When the phosphorus–carbon complex (P_Si–C_Si) in 4H-SiC (4H polytype, charge 0, spin 1/2, on the quasi-cubic site of Si and the quasi-cubic site of Si, about C1 symmetry, nucleus: Si with 4 C at 1.88 to 1.89 Å, 2.67 Å from the atom with the most spin) is calculated with DFT-HSE06 (remark: this charge is never the stable one; the isotropic part lacks core polarization), the weakest principal silicon-29 hyperfine coupling is -61.7 MHz, the intermediate-magnitude principal value of the ²⁹Si hyperfine tensor is -62.9 MHz and the largest-magnitude principal value of the ²⁹Si hyperfine tensor is -72.1 MHz.
We ran ωB97M-V//ωB97X-D3(BJ) on gaseous In(OH)(Me-amd)2 (name: bis(N,N'-dimethylacetamidinato)(hydroxo)indium) (remark: not checked against measurements) and found that its first vertical ionization energy is 7.47 eV, its AIE is 7.02 eV, its adiabatic electron affinity EA_ad (anion undergoes rearrangement) is 0.08 eV and its VDE of the rearranged anion is 2.46 eV.
When the ligand transfer F* + SiHCl(CH3)2 → H* + SiFCl(CH3)2, which hands H to a top Si atom (originally bonded to 3 O and 1 F) on α-cristobalite SiO2(101) with 4.9 F per nm² (1.63 nm² cell) is calculated with r²SCAN+rVV10, the Bader charge on the reacting F atom in the transition state is -0.90 e and the Bader charge on the reacting H atom in the transition state is -0.74 e.
We ran HSE06 ΔSCF on r²SCAN+rVV10 geometries on a Cl atom (in Cl3Si; bonded to Si, and to Zn of the surface; Cl-Si 2.10 Å, Cl-surface Zn 2.56 Å) of the adsorbed product of the step Si2Cl6 → SiCl3* + SiCl3* (SiCl3 = trichlorosilyl) on bare wurtzite ZnO(10-10) (coverage 0.75 per nm²) (remark: its lab check passed, but had no case like this; the product may have lower forms) and found that its Cl 2p3/2 binding energy (referenced to the vacuum level of the adsorbate-free surface, calibrated to one measured line) is 205.77 eV.